* CoPd5 (P-6m2), under biaxial strain of +1.6% in the (0001) plane: MVS near-Fermi-level density of states (DOS, window half-width ≈ 0.2 eV) 1.189 states/eV per atom, spin polarization near the Fermi level -72.65 %, highest spin moment of any atom 2.261 Bohr magnetons
* Hf2CoPd3Ge3 (Amm2): DFT (r2SCAN) near-Fermi-level density of states (DOS, window half-width ≈ 0.2 eV) 0.546 states/eV per atom
* Sn2VSe4Te2 (P3m1): r²SCAN+rVV10 near-Fermi-level density of states (DOS, window half-width ≈ 0.2 eV) 0.601 states/eV per atom
* BaNiPdP4 (I-4m2), uniaxially strained by -1.5% along [100]: r²SCAN+rVV10 near-Fermi-level density of states (DOS, window half-width ≈ 0.2 eV) 0.322 states/eV per atom, total energy per atom referenced to zero strain -0.426 meV atom⁻¹, uniaxial tensile stress (negative in compression) 0.017 GPa
* Ta4TiCrFe2 (P4/mmm): DFT-PBEsol near-Fermi-level density of states (DOS, window half-width ≈ 0.2 eV) 0.587 states/eV per atom, spin polarization near the Fermi level 11.23 %, highest spin moment of any atom 0.555 Bohr magnetons, element-resolved orbital moment for the most magnetic element 0.015 Bohr magnetons
* Cu7Ag (P-6m2), under biaxial strain of +0.75% in the (10-10) plane: DFT-PBEsol near-Fermi-level density of states (DOS, window half-width ≈ 0.2 eV) 0.346 states/eV per atom, total energy per atom referenced to zero strain 0.757 meV atom⁻¹, mean biaxial stress (tension positive) 1.358 GPa
* Ba3ScO (Pm-3m): DFT (r2SCAN) near-Fermi-level density of states (DOS, window half-width ≈ 0.2 eV) 1.567 states/eV per atom
* HfTaSeTe3 (Pm), +2% biaxial strain in the (001) plane: hybrid DFT (HSE06) near-Fermi-level density of states (DOS, window half-width ≈ 0.2 eV) 0.361 states/eV per atom
* TaV2C2 (P63/mmc), using the TaTi2C2 cell parameters: DFT (LDA) near-Fermi-level density of states (DOS, window half-width ≈ 0.2 eV) 0.914 states/eV per atom, spin polarization near the Fermi level -7.49 %, highest spin moment of any atom 0.219 Bohr magnetons
* A15 vanadium-gallium: DFT (r2SCAN) near-Fermi-level density of states (DOS, window half-width ≈ 0.2 eV) 1.707 states/eV per atom
* InCrFBrCl (Pmm2), collinear AFM, moments changing sign from one (001) plane to the next: DFT-PBEsol near-Fermi-level density of states (DOS, window half-width ≈ 0.2 eV) 0.297 states/eV per atom, spin polarization near the Fermi level -8.65 %, highest spin moment of any atom 3.410 Bohr magnetons, E − E(FM start) 104.3 meV per Cr atom
* Mo2IrAg2Pt3 (Pmm2), using the Mo2IrCo2Pt3 cell parameters: v2-sregTM near-Fermi-level density of states (DOS, window half-width ≈ 0.2 eV) 0.832 states/eV per atom